Calculated properties

## NaLiClBr (space group Pmm2)
optB88-vdW results
remark: doubtful: it includes the strain energy of another functional's geometry
mixing energy relative to Li2ClBr and Na2ClBr in the P-4m2 structure: 10.12 meV per atom